crystal & system & theory & remark & base-10 logarithm of the uptake rate on W(110) relative to Si$_{3}$N$_{4}$ at 150 °C & base-10 logarithm of the uptake rate on W(110) relative to Si$_{3}$N$_{4}$ at 250 °C & base-10 logarithm of the uptake rate on W(110) relative to Si$_{3}$N$_{4}$ at 350 °C \\
\hline
bare W(110) versus amorphous Si3N4 with 4.3 NH2 and 4.3 NH per nm² & initial uptake of tetrakis(dimethylamido)molybdenum after the inhibitor bis(dimethylamino)dimethylsilane (100 Pa; a full layer wherever it stays), precursor at 10 Pa & transition-state theory on r²SCAN+rVV10 (no better than guessing on published processes) & this method missed its lab check on sticking probabilities; first steps on ideal surfaces, not a film's selectivity; one patch of a glass that a learned potential made; the reference surface relaxed to a lower form; the slab has a lower form; this approach missed its lab check on selectivity; uptake on W(110) may be too high & -15.7 & -13.3 & -11.7 \\